First-principles data

According to DFT (r2SCAN), He bound to the Si vacancy in cubic cobalt monosilicide (No. 198) (He coordinated by 7 Co and 6 Si) has a net Bader charge of helium of -0.11 e and a V_Bader(He) of 4.6 Å3.